Calculated properties

An In atom (bonded to 5 O; to 6 O without the defect; 2.65 Å from the defect) at an O vacancy holding one H (charge -1; as H on metal; the missing O was bonded to 1 In, 1 Ga and 2 Zn; nearest metals Zn at 1.9 Å, Zn at 2.1 Å, In at 2.7 Å, Ga at 2.7 Å and Zn at 3.1 Å) in InGaZnO4 in the amorphous phase was studied in LAK on r²SCAN geometries (remark: such values missed their lab check, which had only other elements; a learned potential made the glass; metals trap two of the electrons, and in HSE06 such forms are almost never as stable as charge +1), where its ¹¹⁵In nuclear quadrupole coupling constant (C_Q) equals -194 MHz.